Calculations on the recoil ejection of NH2 from the surface of AlN(10-10) with NH2 on all top-layer Al sites and H on all top-layer N sites, one per site (outward momentum normal to the surface imparted to the entire NH2 moiety, attached via 1 N–Al bond with its N lying 0.77 Å beneath the topmost atom, 0.93 nm² simulation cell, 0 K) with r2SCAN molecular dynamics (remark: not checked against measurements) yield an estimated asymptotic outward kinetic energy of NH2 for an initial recoil energy of 5.448 eV of 0.21 eV and an estimated asymptotic outward kinetic energy of NH2 for an initial recoil energy of 6.842 eV of 1.76 eV.
With DFT-HSE06, we obtain for C on Si's site next to Mg on Si's site in 4H-SiC (P63mc) (4H polytype, charge 0, spin 1, on the hexagonal site of Si and the quasi-cubic site of Si, about C1 symmetry, nucleus: C with 3 Si at 1.85 Å and 1 Mg at 2.17 Å, 3.15 Å from the atom with the most spin) (remark: the ground state is unsure) an isotropic ¹³C hyperfine coupling constant of 21.3 MHz, an anisotropic ¹³C HFC A_aniso (A∥ = A_iso + 2A_aniso) of 22.2 MHz, a Voronoi atomic spin population ρ of 0.468 electrons, a s-orbital spin population in the atom's PAW sphere of 0.014 electrons and a p contribution to the site's PAW-sphere spin magnetisation of 0.252 electrons.
Calculations on the reaction Ir(Me-amd)(CO)2* → Ir(CO)2* + Me-amd* on Ir(111) precovered with 7.4 O per nm² (1.61 nm² cell, Me-amd: N,N'-dimethylacetamidinate) with optB88-vdW//rev-vdW-DF2 (remark: the same calculation in rev-vdW-DF2 missed its lab check on clean surfaces' barriers; DFT didn't follow the whole path) yield an E_a from the adsorbed reactant of 0.92 eV and an apparent activation barrier, referenced to the gas-phase reactant of -1.33 eV.
With DFT-r2SCAN, we obtain for cubic platinum dialuminide (Fm-3m) (fluorite phase, constant 2 GPa hydrostatic tensile prestress, uniaxial tension along [111] with all other stresses relaxed, stress and strain measured from the prestressed state) a minimum phonon frequency over q-points commensurate with a small supercell at a tensile strain of 15% (excluding acoustic modes at Γ, imaginary given as negative) of 0.69 THz.
With CCSD(T)//ωB97X-D3(BJ), we obtain for the gas-phase ligand-exchange reaction SiHF3 + BH3 → SiH2F2 + BH2F (remark: not checked against measurements) a reaction enthalpy ΔH_r (298 K) of 14.5 kJ mol⁻¹.
Calculations on Pb on Ti's site at the I2 stacking fault on (0001) in hexagonal titanium (P6_3/mmc) with DFT-r2SCAN (remark: this method missed its lab check; this method probably overstates the magnetism) yield a change in fault energy per 1% of sites, estimated for a dilute random solid solution of -38.8 mJ/m².
With DFT-HSE06, we obtain for Cd on Ge's site in rutile GeO2 (P42/mnm) (charge 0, spin 1, about D2h symmetry, nucleus: O with 2 Ge at 1.84 to 1.87 Å and 1 Cd at 2.06 Å, 2.06 Å from the atom with the most spin, mean of 4 alike) a p contribution to the site's PAW-sphere spin magnetisation of 0.223 electrons.
With DFT-r2SCAN, we obtain for an O atom (neighbours In at 2.14 Å (which has 4 O), In at 2.21 Å (6 O), In at 2.27 Å (5 O), In at 2.27 Å (6 O); 2.16 Å from the defect) at an O vacancy (charge +2; the missing O was bonded to 3 In and 1 Ga; nearest metals In at 2.1 Å, In at 2.2 Å, In at 2.6 Å, Ga at 2.6 Å and In at 3.6 Å) in amorphous In-Ga-O with In:Ga = 3:1 (remark: such values missed their lab check; a learned potential made the glass) a ¹⁷O quadrupolar coupling constant C_Q of 1.12 MHz and an EFG tensor asymmetry of 0.68.
With DFT-r2SCAN, we obtain for the vacancy–silicon complex (Vac(As)–Si(As)) in zinc-blende gallium monoarsenide (charge-state-specific ground-state geometry) a lowest principal value of the elastic dipole tensor for q = +2, E_F = E_VBM (positive = expansive) of 8.2 eV, an elastic dipole tensor, middle principal component, q = +2, E_F at VBM, positive if the defect expands the lattice of 9.6 eV and a largest elastic dipole eigenvalue at charge +2, Fermi energy at the valence-band maximum (positive if the lattice expands) of 10.1 eV.
Calculations on a titanium vacancy defect (Vac(Ti)) in anatase (titanium(IV) oxide) (spin magnetic moments of 2 and 1 μB in charge states 0 and -1, respectively, metastable in charge state 0) with DFT-HSE06 (remark: one charge is never the lowest (negative U); one vibration describes it poorly; from an extrapolated curve; such barriers missed their lab check, and real ones can be far lower) yield an electron capture barrier from Marcus theory (initial charge state 0) of 0.08 eV.
With harmonic transition-state theory on RPBE//rev-vdW-DF2, we obtain for the reaction CH3CH(CH3)OH* → CH3C(CH3)OH* + H* on Mo(110) precovered with 2.3 (EtCp) per nm² (1.75 nm² cell) (remark: may be too fast, as any rise to the separated fragments isn't counted) a base-10 logarithm of the reaction probability per incident gas molecule at 300 °C, if not blocked by the layer of -22.1.
With HSE06+rVV10 on r2SCAN+rVV10 geometries, we obtain for a single Ta atom on unsupported pristine monolayer hexagonal BN at 4% equibiaxial tensile strain (remark: not checked against measurements; assumes that the spin changes freely) an E_b for penetration through the sheet, from the landing site of 3.01 eV.
Calculations on an ordered monolayer of the thiol C12H26S (R-SH → RS* + ½ H2, R = dodecyl) on (110) face of bare niobium (grafting density 3.72 molecules/nm², 2 per simulation cell) with rev-vdW-DF2 (remark: this kind of calculation missed its lab check; such tilts were far too large) yield an average cant angle of the tails, measured from the surface normal of 47 degrees.
With DFT-HSE06, we obtain for a zinc–sulfur divacancy (Vac(Zn)–Vac(S)) in zinc-blende ZnS (F-43m) (charge-state-specific ground-state geometry) (remark: not checked against measurements) a formation energy change ΔE_form of the defect in charge state 0 for a -1.5% hydrostatic change in cell volume of 24 meV, a formation energy change ΔE_form of the defect in charge state 0 for a +1.5% hydrostatic change in cell volume of -42 meV, a change in defect formation energy at -2% biaxial strain in the (001) plane, most favorable orientation, charge state 0 of -6 meV, a change in defect formation energy at +2% biaxial strain in the (001) plane, most favorable orientation, charge state 0 of -74 meV, a strain-induced shift in formation energy for the lowest-energy defect orientation, uniaxial stress along [110], -1% strain, q = 0 of -3 meV and a strain-induced shift in formation energy for the lowest-energy defect orientation, uniaxial stress along [110], +1% strain, q = 0 of -23 meV.
Calculations on the aqueous equilibrium [TaO(C2H4NO2)(OH)3]⁻ + C2H5NO2 ⇌ [TaO(C2H4NO2)2(OH)2]⁻ + H2O (ligand, in any protonation state: glycinate) with r2SCAN-D4/SMD//B3LYP-D4 with no outer waters (remark: not checked against measurements, and ωB97M-V/SMD's mean absolute error on binding constants is 9.3 log units) yield a base-10 logarithm of the equilibrium constant at 25 °C of -1.3.
With r2SCAN+rVV10, we obtain for the etch step *HfCl2 + HCl(g) → *HfCl2-Cl + H (on 1 O), where Cl is shared with Hf (HCl splitting its H-Cl bond; once the site has reacted with 2 HCl) on pristine monoclinic HfO2(001) (surface unit cell of 1.06 nm²) (remark: the surface is metastable, as it has a lower form) a zero-point vibrational energy correction to the reaction energy, separated reactants to product of 0.14 eV.
With harmonic transition-state theory on rev-vdW-DF2, we obtain for SiH3Cl* → SiH2Cl* + H* on Ru/Si-terminated CsCl-type RuSi(110) with 7.2 Cl/nm² preadsorbed (0.97 nm² surface supercell) (remark: this method missed its lab check on clean surfaces' barriers; the layer rearranges into a higher form than its reference, and a lower one may exist; the surface itself rearranges) a log₁₀ of the forward rate constant k_f (s⁻¹) at 200 °C of 9.9, a log₁₀ of the forward rate constant k_f (s⁻¹) at 300 °C of 10.4 and a log₁₀ of the forward rate constant k_f (s⁻¹) at 400 °C of 10.8.
Calculations on an O atom (bonded to 1 In, 2 Ga and 1 Zn; 3.84 Å from the defect) at an O vacancy with one H 2.5 Å away (charge +1; as H on metal; the missing O was bonded to 3 Ga; the metals nearest to the vacant site are Ga at 1.8 Å, Ga at 2.2 Å, Ga at 2.3 Å, Zn at 2.8 Å and Ga at 3.1 Å) in a-In–Ga–Zn–O with cation ratio In:Ga:Zn = 1:4:1 with DFT-r2SCAN (remark: not checked against measurements; a learned potential made the glass; without the cell's charged background, about 0.2 eV higher per unit of positive charge; with the core hole its sign may differ) yield an initial-state O 1s binding energy relative to the average for oxygen in the defect-free film of 0.10 eV and an initial-state O 1s core-level binding energy shift relative to the same atom in the defect-free structure of -0.20 eV.
With DD-PBE0 on HSE06 geometries, we obtain for the fluorine–fluorine complex (F(O)–F(O)) in bixbyite yttrium(III) oxide (charge +1, spin 1/2, about C1 symmetry, nucleus: Y with 6 O at 2.28 to 2.33 Å, 3.89 Å from the atom with the most spin) (remark: hardly checked against measurements for such a metal; this charge is never the stable one; the orbital term is left out, and may be large; the isotropic part lacks core polarization) an A_iso(⁸⁹Y) of -18.8 MHz and an anisotropic ⁸⁹Y hyperfine parameter b (A∥ = a + 2b) of -1.13 MHz.
With DD-PBE0 on HSE06 geometries, we obtain for the zinc–nitrogen complex (Zn(In)–N(O)) in cubic indium sesquioxide (charge -1, spin 1/2, on the In site with 6 O at a mean 2.19 Å, about C1 symmetry, nucleus: O with 4 In at 2.17 to 2.20 Å, 2.8 Å from the atom with the most spin) an a_iso(¹⁷O) of -10.9 MHz, a uniaxial hyperfine constant b of the oxygen-17 nucleus (A∥ = a + 2b) of -5.04 MHz, a ¹⁷O quadrupole coupling constant of 1.08 MHz and a Voronoi atomic spin population ρ of 0.028 electrons.
Calculations on the gas-phase ligand exchange Ta((CH3)3CN)(N(CH3)2)3 + BH3 → TaH((CH3)3CN)(N(CH3)2)2 + BH2N(CH3)2 with ωB97X-D3(BJ) yield a length of the new tantalum–hydrogen bond in the first reaction product of 1.82 Å, a Mayer bond order of the first product's new tantalum–hydrogen bond of 0.98, a q_Ta (Hirshfeld, product 1) of 0.59 e, a distance between the newly bonded B and N atoms in the second product of 1.39 Å, a B–N Mayer bond order in the second product (new bond) of 1.45 and a Hirshfeld charge at the B center of the second product of 0.10 e.
Calculations on the reaction 5 Ti(CH3)Cl3(g) + 27/2 Si2Cl6(g) + 5/2 H2(g) → Ti5Si3(s) + 24 SiCl4(g) + 5 CH4(g) with CCSD(T) with measured sublimation enthalpies and rev-vdW-DF2's formation energy of the solid yield a heat of reaction at 298 K (ΔH) of -7.31 eV.
With DFT-r2SCAN, we obtain for SrF2 (Fm-3m) (fluorite-type structure, in tension along [100], other stresses relaxed) a volumetric strain at a tensile strain of 15% of 7.7 %.
Calculations on an In atom (neighbours O at 2.08, 2.12, 2.16, 2.19 and 2.23 Å; nearest metal In at 3.23 Å; 3.54 Å from the defect) at an O vacancy (charge +2; the missing O was bonded to 3 In and 1 Ga; nearest metals In at 2.0 Å, In at 2.1 Å, Ga at 2.3 Å, In at 2.5 Å and Ga at 3.3 Å) in amorphous In-Ga-O with In:Ga = 1:1 with HSE06 ΔSCF on r2SCAN geometries (remark: not checked against measurements; a learned potential made the glass; without the cell's charged background, about 0.2 eV higher per unit of positive charge) yield an In 3d BE shift vs. mean In BE of the defect-free film of 0.60 eV.
Calculations on a ferroelectric Pca2_1 ZrO2(001) film sandwiched between Mo(110) electrodes under short-circuit conditions (8 cation planes thick, bcc Mo strained to fit the film, abrupt single-domain model, polarization counted from cubic fluorite, with 1 O added for each outermost cation at its top interface, polarized away from the top interface, at the interface that the polarization points away from) with r2SCAN+rVV10 (remark: not checked against measurements) yield an O(film)–Mo(electrode) contacts per unit interface area of 36.3 per nm², a smallest interatomic separation between film-side O and electrode-side Mo of 1.97 Å, an average O(film)–Mo(electrode) contact distance of 2.13 Å, a Zr(film)–Mo(electrode) contacts per unit interface area of 18.8 per nm², a smallest interatomic separation between film-side Zr and electrode-side Mo of 3.11 Å and an average Zr(film)–Mo(electrode) contact distance of 3.54 Å.
With transition-state theory on rev-vdW-DF2//r2SCAN+rVV10, we obtain for the reaction GaMe3 → GaMe2* + Me* (dissociative adsorption) on bare α-quartz SiO2(0001), closed by siloxane bridges (1.44 nm² cell) (remark: r2SCAN+rVV10 missed its lab check on barriers; may be largely strain) a log10(r/s⁻¹) per free site from the gas at 1 Torr and 100 °C of -35.4, a log10(r/s⁻¹) per free site from the gas at 1 Torr and 200 °C of -28.3, a log10(r/s⁻¹) per free site from the gas at 1 Torr and 300 °C of -23.6, a log10(r/s⁻¹) per free site from the gas at 1 Torr and 400 °C of -20.3, a log10 surface reaction rate constant (s⁻¹, from the adsorbed state, 100 °C) of -27.9 and a log10 surface reaction rate constant (s⁻¹, from the adsorbed state, 200 °C) of -19.7.
With harmonic transition-state theory on optB88-vdW//rev-vdW-DF2, we obtain for adsorbed SiH4 + adsorbed Cl → adsorbed SiH3 + adsorbed HCl on Si-terminated Mo5Si3(110) (remark: the same calculation in rev-vdW-DF2 missed its lab check on barriers; only an estimate, as no saddle converged) a 200 °C forward rate constant per site at unit coverages, log10(k/s⁻¹) of -8.7, a 300 °C forward rate constant per site at unit coverages, log10(k/s⁻¹) of -4.9, a 400 °C forward rate constant per site at unit coverages, log10(k/s⁻¹) of -2.2 and a lg(k_rev/s⁻¹) at 300 °C, site-normalised, unit coverages of 3.4.
Calculations on an O vacancy with added 2 H near the interface of orthorhombic Hf0.5Zr0.5O2(100) on amorphous SiO2 (0.6 Å into the amorphous SiO2 from interface 1) with DFT-HSE06 (remark: one site in one model; not checked against measurements) yield a binding energy (positive if bound) relative to 2 separate atoms of interstitial H 2.8 Å into the amorphous SiO2 (Fermi level at the CBM of orthorhombic Hf0.5Zr0.5O2) of -1.31 eV.
With DFT-HSE06, we obtain for beryllium in an interstitial position (Be(i)) in c-elemental silicon (charge +1, spin 1/2, about D3d symmetry, nucleus: Si with 4 Si at 2.35 to 2.36 Å, 5.24 Å from the atom with the most spin, mean of 12 alike) a Voronoi atomic spin population ρ of 0.008 electrons and a p contribution to the site's PAW-sphere spin magnetisation of 0.002 electrons.
Calculations on the reaction RhCp(CO)2* → RhCp(CO)* + CO* on Rh(211) precovered with 7.9 NH per nm² (1.78 nm² surface supercell) with optB88-vdW//rev-vdW-DF2 (remark: the same calculation in rev-vdW-DF2 missed its lab check on clean surfaces' barriers; an adsorbate's ring lies on the surface, and has nearly left its metal; the barrier may be too high, as the path starts above the reactants' lowest state) yield an E_a from the adsorbed reactant of 0.77 eV.
Calculations on the gallium–chlorine complex (Ga(Al)–Cl(O)) in sapphire (aluminium oxide) (charge 0, spin 1/2, about C1 symmetry, nucleus: O with 3 Al at 1.81 to 1.93 Å, 2.42 Å from the atom with the most spin) with r2SCAN on HSE06 geometries (remark: this charge is never the stable one; in a test radical the isotropic part was over 25% off the all-electron value) yield an a_iso(¹⁷O) of -34.8 MHz and a uniaxial hyperfine constant b of the oxygen-17 nucleus (A∥ = a + 2b) of -4.77 MHz.
With PBEsol on rescaled r2SCAN geometries, we obtain for Cl trapped at a vacancy of N in WN (Pm-3m) (Cl next to 4 W and 8 N) (remark: not checked against measurements; the lowest interstitial has a host atom off its site, which may take a high barrier to reach; in the undisturbed crystal it would dissolve less, bind to vacancies much more strongly and perhaps move faster) an interstitial Cl–vacancy binding energy without zero-point correction (positive = attractive) of 3.26 eV and a Cl–vacancy binding energy (relative to interstitial Cl, positive for attraction, with r2SCAN ZPE correction) of 3.26 eV.